Q: What does PBEsol ΔSCF on r2SCAN+rVV10 geometries give for a Cl atom (bonded to Zr; accepting an H bond from O; one of 4 alike) of intact adsorbed ZrCl4 on hydroxylated MgO(111), with 13.1 bridging OH per nm² (coverage 1.09 per nm²) (remark: its lab check passed, but had no case like this)?
A: The core-level Cl 2p3/2 binding energy (from the vacuum level of the adsorbate-free surface, calibrated to one measured line) is 200.76 eV.

Task: estimate the r2SCAN ΔSCF on r2SCAN+rVV10 geometries result for a Cl atom (bonded to W; accepting 2 H bonds from O; one of 3 alike) of intact adsorbed WOCl4 on hydroxylated α-Al2O3(0001), with 15.3 bridging OH per nm² (coverage 0.73 per nm²) (remark: its lab check passed, but had no case like this; a bond of the surface opens; less sure, as electrons probably drifted into a level that the hole pulls down).
Answer: core-level Cl 2p3/2 binding energy (from the vacuum level of the adsorbate-free surface, calibrated to one measured line) 203.40 eV

Task: estimate the r2SCAN ΔSCF on r2SCAN+rVV10 geometries result for a Cl atom (in C6H18BiClSbSi2; bonded to Bi; accepting an H bond from O) of the adsorbed product of the step O-BiCl2* + Sb(SiMe3)3 → O-BiCl(Sb(SiMe3)2)* + SiMe3Cl (earlier: BiCl3 binds at O-H and loses Cl as HCl) on α-cristobalite SiO2 (101) with silanol number αOH = 4.9 nm⁻² (single silanols) (at a coverage of 0.61/nm²) (remark: its lab check passed, but had no case like this; the product may have lower forms; less sure, as electrons probably drifted into a level that the hole pulls down).
Answer: core-level Cl 2p3/2 binding energy (from the vacuum level of the adsorbate-free surface, calibrated to one measured line) 203.98 eV

Task: estimate the PBEsol ΔSCF on r2SCAN+rVV10 geometries result for a Cl atom (in BCl2; bonded to B, and to Ga of the surface) of reacted BCl3 (split into BCl2 (on Ga and O) and Cl (on Ga)) on bare β-Ga2O3(010) (coverage 0.73 per nm²) (remark: its lab check passed, but had no case like this; the surface is metastable, as it has a lower form; other products may be lower).
Answer: core-level Cl 2p3/2 binding energy (from the vacuum level of the adsorbate-free surface, calibrated to one measured line) 205.75 eV

Task: estimate the HSE06 ΔSCF on r2SCAN+rVV10 geometries result for a Cl atom (in Cl3Si; bonded to Si, and to Zr of the surface; Cl-Si 2.13 Å, Cl-surface Zr 3.11 Å) of the adsorbed product of the step SiCl3* → SiCl2* + Cl* (earlier: Si2Cl6 dissociates at its bond to SiCl3; SiCl3 = trichlorosilyl) on bare, unpassivated (-111) surface of the monoclinic polymorph of ZrO2 (at a coverage of 0.75/nm²) (remark: its lab check passed, but had no case like this; the product may have lower forms).
Answer: core-level Cl 2p3/2 binding energy (from the vacuum level of the adsorbate-free surface, calibrated to one measured line) 203.74 eV

Q: What does PBEsol ΔSCF on r2SCAN+rVV10 geometries give for a Cl atom (in Cl2Sb; bonded to Sb; one of 2 alike) of the adsorbed product of the step Si-H* + SbCl3 → Si-SbCl2* + HCl on Si(100)-(2×1):H with H–Si–Si–H dimers (at a coverage of 0.85/nm²) (remark: its lab check passed, but had no case like this; the product may have lower forms; less sure, as electrons probably drifted into a level that the hole pulls down)?
A: The core-level Cl 2p3/2 binding energy (from the vacuum level of the adsorbate-free surface, calibrated to one measured line) is 203.72 eV.

Task: estimate the r2SCAN ΔSCF on r2SCAN+rVV10 geometries result for a Cl atom (in ClH2Si; bonded to Si) of reacted SiH2Cl2 (split into ClH2Si (on As) and Cl (on Ga)) on clean In0.5Ga0.5As(110) surface (at a coverage of 0.69/nm²) (remark: its lab check passed, but had no case like this; the alloy is an ordered stand-in; other products may be lower).
Answer: core-level Cl 2p3/2 binding energy (from the vacuum level of the adsorbate-free surface, calibrated to one measured line) 204.87 eV

Task: estimate the PBEsol ΔSCF on r2SCAN+rVV10 geometries result for a Cl atom (bonded to Al, and to Ir of the surface) of intact adsorbed AlMeCl2 on Ir(111)-(2×2)-O (θ = 1/4, fcc sites) (at a coverage of 0.98/nm²) (remark: its lab check passed, but had no case like this; at best metastable, as a reacted form is lower).
Answer: core-level Cl 2p3/2 binding energy (from the Fermi level, calibrated to one measured line) 198.45 eV

Q: What does PBEsol ΔSCF on r2SCAN+rVV10 geometries give for a Cl atom (bonded to Hf of the surface; accepting an H bond from O; Cl-surface Hf 2.56 Å) of reacted Si2Cl6 (split into Cl4Si2 (on O) and 2 × Cl (on Hf)) on hydroxylated m-HfO2(-111) surface with terminal OH, bridging OH and H2O coverages of 2.3, 2.3 and 2.3 nm⁻² (at a coverage of 0.76/nm²) (remark: its lab check passed, but had no case like this; other products may be lower)?
A: The core-level Cl 2p3/2 binding energy (from the vacuum level of the adsorbate-free surface, calibrated to one measured line) is 202.72 eV.

Q: What does RPBE ΔSCF on r2SCAN+rVV10 geometries give for a Cl atom (bonded to W, and to 2 Mo of the surface) of intact adsorbed WOCl4 on bare Mo(110) (coverage 0.89 per nm²) (remark: its lab check passed, but had no case like this; partly dissociated, with a bond stretched by over 18%; at best metastable, as a reacted form is lower)?
A: The core-level Cl 2p3/2 binding energy (from the Fermi level, calibrated to one measured line) is 199.14 eV.

Q: What does RPBE ΔSCF on r2SCAN+rVV10 geometries give for a Cl atom (bonded to Si of the surface; one of 2 alike) of reacted PCl3 (split into P (on Co and Si), 2 × Cl (on Si) and Cl (on Co and Si)) on clean Si-Co-Si trilayer-terminated CoSi2(111) (at a coverage of 0.91/nm²) (remark: its lab check passed, but had no case like this; other products may be lower)?
A: The core-level Cl 2p3/2 binding energy (from the Fermi level, calibrated to one measured line) is 198.38 eV.

Q: What does HSE06 ΔSCF on r2SCAN+rVV10 geometries give for a Cl atom (in Cl3Si; bonded to Si; Cl-Si 2.03 Å; one of 4 alike) of the adsorbed product of the step Si2Cl6 → SiCl3* + SiCl3* (SiCl3 = trichlorosilyl) on clean InP(110) surface (at a coverage of 0.68/nm²) (remark: its lab check passed, but had no case like this; the product may have lower forms)?
A: The core-level Cl 2p3/2 binding energy (from the vacuum level of the adsorbate-free surface, calibrated to one measured line) is 205.06 eV.